Computed values

a free-standing (001) film of 6 cation layers cut from polar orthorhombic (Pca21) HfO2, polar axis c, 1×2 cell, with 2 × (OH⁻ added on the positive face and H⁺ added on the negative face) per 52 Å² cell by r2SCAN+rVV10 (remark: the same calculation in HSE06 missed its lab check; sensitive to the arrangement of H; the k-mesh can miss a band edge) -> ionisation energy (from the bulk band edge, polarization's positive face) 6.88 eV, ionisation energy (from the bulk band edge, polarization's negative face) 5.80 eV
freestanding Hf$_{0.5}$Zr$_{0.5}$O$_2$ membrane with (100) faces and 4 cation layers, derived from the antipolar orthorhombic Pbca polymorph, indexed on a 10.0 × 5.2 × 5.1 Å cell, Hf and Zr in alternate planes, bare by r2SCAN+rVV10 (remark: the same calculation in HSE06 missed its lab check; the k-mesh can miss a band edge) -> ionisation energy (from the bulk band edge, mean of both faces) 7.83 eV
free-standing ZrO$_2$ slab (parent phase: polar orthorhombic Pca21, orientation: (110), cation layers: 8), polar axis c, with 1 × (O added as a peroxide) on each face per 37 Å² cell by one-shot HSE06 on r2SCAN+rVV10 orbitals and geometries (remark: this method missed its lab check; the k-mesh can miss a band edge) -> ionisation energy (from the bulk band edge, mean of both faces) 7.38 eV